First-principles data

Within optB86b-vdW on r2SCAN geometries, Sb diffusing interstitially in tungsten carbide (WC) (P-6m2, No. 187) (remark: not checked against measurements) is found to have a barrier to migration parallel to the (001) plane of 4.35 eV, an upper bound on the barrier to 3D long-range migration, Em of 6.04 eV and a formation energy of the highest transition state for Sb migration, referenced to bulk Sb of 17.11 eV. Within r²SCAN, Rh migration by the vacancy mechanism in MoC (P-6m2) (on Mo's site, paired with a vacancy of Mo) (remark: not checked against measurements; activation energies built on it missed their lab check) is found to have a barrier to migration parallel to the (001) plane of 3.31 eV, an upper bound on the barrier to 3D long-range migration, Em of 3.47 eV and an energy of the highest solute–vacancy exchange transition state above the lowest-energy solute–vacancy pair of 3.31 eV. Within DD-PBE0, diffusion of the O self-interstitial along the (001) twin boundary in monoclinic HfO2 (charge -2) (remark: the same calculation in r2SCAN missed its lab check; no finite-size charge correction) is found to have a diffusion barrier along [100] of 1.09 eV, a diffusion barrier along [010] of 1.09 eV and a minimum migration barrier over directions, relative to the bulk value of 0.85 eV. Si diffusing interstitially in vanadium nitride (VN) (P-6m2, No. 187) was studied in PBEsol on r2SCAN geometries (remark: not checked against measurements), where its activation energy for migration in three dimensions equals 2.52 eV and its formation energy of the highest transition state for Si migration, referenced to bulk Si equals 10.58 eV.